Simulation summary

DFT-r2SCAN gives BaNd2CoS5 (I4/mcm) (at 600 K) a κ_L of 0.87 W/m-K, a lattice thermal conductivity κ_pure of isotopically pure material of 0.87 W/m-K, a lattice thermal conductivity κ_L for 100 nm grains of 0.77 W/m-K, a lattice component of thermal diffusivity of 0.50 mm²/s, a C_V of 1.74 MJ/(m³ K) and an anharmonic linewidth/frequency (heat-capacity-weighted, %) of 7.3.
DFT-r2SCAN gives LaMnN2 (Pmmn) a mean on-site interatomic force constant (IFC) for La of 171 N/m, a mean on-site interatomic force constant (IFC) for Mn of 212 N/m and a mean on-site interatomic force constant (IFC) for N of 156 N/m.
DFT-r2SCAN gives KGeON (Pca2_1) an E above hull of 0.0 meV per atom, a crystal binding energy relative to isolated atoms of 4.26 eV per atom and a mass per unit volume of 3.88 g/cm3.
r²SCAN + SOC gives InGeTe3 (P-31m) (remark: The undoped crystal's own electrons and holes change the coefficient by 10 μV/K or more up to 10¹⁸ per cm³ at 600 K and up to 10¹⁹ at 900 K, and the second set's often at heavier doping and lower temperature too. Those values, of which some even have their sign reversed, hang on the gap, and on giving electrons and holes the same relaxation time. r2SCAN usually makes a gap too narrow. HSE06 gives these bands a gap of 0.78 eV) an intrinsic σ/τ along the a axis at 300 K of 6.4e-05 ×10¹⁸ per Ω m s, an intrinsic σ/τ along the a axis at 600 K of 0.031 ×10¹⁸ per Ω m s, an intrinsic σ/τ along the a axis at 900 K of 0.35 ×10¹⁸ per Ω m s, a relaxation-time-normalized electrical conductivity of the undoped crystal parallel to the c axis at 300 K of 3.1e-05 ×10¹⁸ per Ω m s, a relaxation-time-normalized electrical conductivity of the undoped crystal parallel to the c axis at 600 K of 0.023 ×10¹⁸ per Ω m s and a relaxation-time-normalized electrical conductivity of the undoped crystal parallel to the c axis at 900 K of 0.33 ×10¹⁸ per Ω m s.